Computed values

formula & case & functional & remark & result \\
\hline
the reaction CCHCH2CCCH2CH2CHO* + O* → CCHCH2CCCH2CH2CO* + OH* on Ru(0001) & - & RPBE//rev-vdW-DF2 & not checked against measurements & reaction energy (each species adsorbed separately) 0.08 eV \\
bare (111) face of copper & reaction SiMe2(tBu)(NMe2) → C8H20NSi* + H* (by C-H scission; SiMe2(tBu)(NMe2) = (tert-butyl)(dimethylamino)dimethylsilane), 0.88 nm² supercell & rev-vdW-DF2//r2SCAN+rVV10 & not checked against measurements & reaction energy (from the separated reactants to the adsorbed products) 0.12 eV \\
AlCl2F* → AlClF* + Cl* on Al/Rh-terminated RhAl(110) & - & optB88-vdW//rev-vdW-DF2 & this method puts whole depositions too far uphill & reaction energy (each species adsorbed separately) -0.07 eV \\
elementary step SiHCl* + * → SiH* + Cl* on C54-TiSi2(111) with Si termination & - & rev-vdW-DF2 & not checked against measurements & reaction energy (each species adsorbed separately) 0.14 eV \\
Si(100)-(2×1) slab fully H-capped at the dimers, one H per dimer atom & etch step (*Si)2(*SiH)SiF + F2(g) → (*Si)2SiF2 + *SiHF (F2 breaking the Si-Si dimer bond), 1.18 nm² surface cell & HSE06-D3(BJ)//r2SCAN+rVV10 & not checked against measurements & reaction energy (from the separated reactants to the product) -8.01 eV; reaction energy (from the separated reactants to the product, at the best site found) -8.05 eV \\
Cl atom transfer from adsorbed Al(CH3)2Cl2 to the Al-terminated RuAl(100) surface, leaving Al(CH3)2Cl* & - & r2SCAN+rVV10//rev-vdW-DF2 & this method puts whole depositions too far uphill & reaction energy (each species adsorbed separately) -0.02 eV \\
the reaction Al(CH3)I2* → AlI2* + CH3* on Al/Sc-terminated Al3Sc(111) & - & optB88-vdW//rev-vdW-DF2 & this method puts whole depositions too far uphill & reaction energy (each species adsorbed separately) 0.44 eV \\
bare (110) face of molybdenum & reaction [C4H10N]* + MoCl5 → Cl* + [C4H10N]MoCl4* at a full inhibitor layer of butylamine (bound by BuNH2 → C4H10N* + ½ H2; 5.9 per nm²), less one molecule per cell,, 1.54 nm² supercell & optB88-vdW//r2SCAN+rVV10 & not checked against measurements; its electronic state is in doubt & reaction energy (from the separated reactants to the adsorbed products) -3.70 eV \\